Computed values

1. AlN, Si–C complex (Si_Al–C_N), charge +1, spin 1/2, about Cs symmetry, nucleus: N with 4 Al at 1.88 to 1.91 Å, 3.02 Å from the atom with the most spin, mean of 2 alike: PBEsol on HSE06 geometries isotropic ¹⁴N hyperfine coupling a 3.31 MHz, axial ¹⁴N hyperfine coupling b (A∥ = a + 2b) 3.13 MHz, quadrupole coupling eQVzz/h of ¹⁴N 0.35 MHz, net spin on the atom (in its Voronoi cell) 0.060 electrons
2. wurtzite GaN [P63mc], Pt on Ga's site, charge +2, spin 1/2, about Cs symmetry, nucleus: N with 3 Ga at 1.97 to 2.02 Å and 1 Pt at 1.98 Å, 1.98 Å from the atom with the most spin, mean of 2 alike: r2SCAN on HSE06 geometries (remark: in a test radical the isotropic part was over 25% off the all-electron value) isotropic ¹⁴N hyperfine coupling a 22.1 MHz, axial ¹⁴N hyperfine coupling b (A∥ = a + 2b) 10.3 MHz
3. BN [No. 216], H–vacancy complex (H_i–V_B), charge -1, spin 1/2, about Cs symmetry, nucleus: N with 4 B at 1.56 to 1.58 Å, 2.43 Å from the atom with the most spin, mean of 2 alike: HSE06 isotropic ¹⁴N hyperfine coupling a 7.91 MHz, axial ¹⁴N hyperfine coupling b (A∥ = a + 2b) 2.81 MHz, quadrupole coupling eQVzz/h of ¹⁴N 0.21 MHz, field-gradient asymmetry η 0.04, net spin on the atom (in its Voronoi cell) 0.044 electrons, net s spin on the atom (in its PAW sphere) 0.003 electrons
4. beta-Si3N4 [No. 176], vacancy–Hf complex (V_N–Hf_Si), charge 0, spin 1/2, on the N site with 3 Si at a mean 1.73 Å, about Cs symmetry, nucleus: N with 3 Si at 1.73 to 1.74 Å, 5.29 Å from the atom with the most spin, mean of 2 alike: HSE06 isotropic ¹⁴N hyperfine coupling a 1.58 MHz, axial ¹⁴N hyperfine coupling b (A∥ = a + 2b) 0.17 MHz, quadrupole coupling eQVzz/h of ¹⁴N -2.37 MHz, field-gradient asymmetry η 0.07, net spin on the atom (in its Voronoi cell) 0.003 electrons, net s spin on the atom (in its PAW sphere) 0.001 electrons
5. α-Al2O3 [R-3c], Mg on Al's site next to N on O's site, charge -1, spin 1/2, about C1 symmetry, nucleus: N with 3 Al at 1.86 to 1.96 Å and 1 Mg at 2.18 Å, part of the defect and with the most spin: PBEsol on HSE06 geometries isotropic ¹⁴N hyperfine coupling a 16.0 MHz, axial ¹⁴N hyperfine coupling b (A∥ = a + 2b) 35.9 MHz, quadrupole coupling eQVzz/h of ¹⁴N 5.85 MHz, net spin on the atom (in its Voronoi cell) 0.776 electrons
6. cubic Y2O3, Si–N complex (Si_Y–N_O), charge +3, spin 1/2, on the Y site with 6 O at a mean 2.28 Å, about C1 symmetry, nucleus: N with 1 O at 1.38 Å, 1 Si at 1.81 Å and 1 Y at 2.48 Å, part of the defect and with the most spin: HSE06 isotropic ¹⁴N hyperfine coupling a 32.8 MHz, axial ¹⁴N hyperfine coupling b (A∥ = a + 2b) 38.7 MHz, quadrupole coupling eQVzz/h of ¹⁴N -5.47 MHz, field-gradient asymmetry η 0.75, net spin on the atom (in its Voronoi cell) 0.739 electrons, net s spin on the atom (in its PAW sphere) 0.021 electrons
7. Si2N2O [No. 36], P–Al complex (P_Si–Al_Si), charge -1, spin 1/2, about C1 symmetry, nucleus: N with 1 P at 1.71 Å and 2 Si at 1.73 to 1.74 Å, 1.71 Å from the atom with the most spin: r2SCAN on HSE06 geometries (remark: this charge is never the stable one; in a test radical the isotropic part was over 25% off the all-electron value) isotropic ¹⁴N hyperfine coupling a 16.4 MHz, axial ¹⁴N hyperfine coupling b (A∥ = a + 2b) 1.36 MHz